First-principles data

ZrSnS₄, atomically thin sheet, +3% in-plane uniaxial strain perpendicular to the shortest lattice vector, other dimensions fixed; HSE06@PBE; computed band-gap energy 1.06 eV
Zr3Cl4F2, sheet, +0.75% uniaxial strain in its plane, at right angles to a shortest lattice vector; DFT (PBEsol); ionisation energy 4.04 eV
Sr₄CoNbO₈ (space group Cmmm); PBE+U; formation energy -2.91 eV atom⁻¹
InGaS₂, atomically thin sheet, uniaxial strain of +0.5% parallel to the shortest primitive vector; DFT (PBE); cell parameter a 3.768 Å; cell length b 6.527 Å; nearest-neighbor distance averaged over all atoms 2.397 Å; distance between the outermost atomic planes 4.976 Å; longest Ga bond length in the first coordination shell 2.658 Å; in-plane strain perpendicular to the loading direction -0.121 %
PbSnCTe (space group R3m); optB88-vdW; computed band-gap energy 0.00 eV
Sr2ZrPbO6 (space group P4/mmm); DFT (LDA); formation energy -2.85 eV atom⁻¹
Cu₂NBr (space group C2); DFT (PBEsol); formation energy 0.22 eV atom⁻¹
GeSnO₂ (space group P4mm); HSE06@PBE; computed band-gap energy 1.10 eV
LiVNI (space group P6̄m2); DFT (LDA) (remark: doubtful: it includes the strain energy of another functional's geometry); formation energy -0.72 eV atom⁻¹
Cs2HfCl6 (space group Fm-3m), -1.5% biaxial strain in the (110) plane; DFT (PBEsol); volume 30.1 Å³/atom
MnFePtPd₅ (space group Pmmm); DFT (LDA); total magnetic moment per atom 1.06 Bohr magnetons per atom
Al6PAs3Sb2 (space group Cm), at 2 GPa; r2SCAN+rVV10; computed band-gap energy 1.00 eV
GeSi₃O₈ (space group Cmmm), -2.25% axial strain in the [010] direction; DFT (PBE); cell parameter a 6.032 Å; cell length b 5.961 Å; cell length c 5.536 Å; crystallographic density D_x 4.753 g/cm³; nearest-neighbor distance averaged over all atoms 1.793 Å; d_min(Si–first shell) 1.782 Å
CoCu2Al3 (space group Fmm2); SevenNet-l3i5 (machine-learned potential); volume 13.4 Å³/atom
3C-SiC (space group F4̄3m); DFT (LDA); computed E_g^dir 4.574 eV; vs observed: smallest direct gap 6.0 eV (cubic, 300 K)
Nb3Al3C5 (space group P63/mmc); DFT (r2SCAN); volume 11.2 Å³/atom